- hexagonal Ga2S3, gallium-site aluminum (site 2 of 2), 1 in 12: r²SCAN+D3(BJ) calculated max. energy gap near EF 2.429 eV, calculated gap between the highest occupied and lowest unoccupied levels 2.429 eV [measured: undoped Ga2S3 (Cc): band gap 2.8 eV]